{"formula": "a-InGaZnO4", "case": "O atom (bonded to 1 In, 1 Ga and 1 Zn; 3.85 Å from the defect) at an O vacancy holding two H (charge +2; as one H on metal and a hydroxyl; the missing O was bonded to 3 In and 1 Zn; nearest metals Zn at 1.7 Å, In at 2.2 Å, In at 2.3 Å, In at 2.5 Å and Zn at 3.0 Å)", "xc": "DFT-r2SCAN", "remark": "not checked against measurements; a learned potential made the glass; without the cell's charged background, about 0.2 eV higher per unit of positive charge; with the core hole its sign may differ", "O 1s binding energy shift without final-state effects, relative to the O average in the defect-free film [eV]": -0.61, "initial-state O 1s core-level shift (CLS) from the same atom's binding energy in the pristine structure [eV]": 0.13}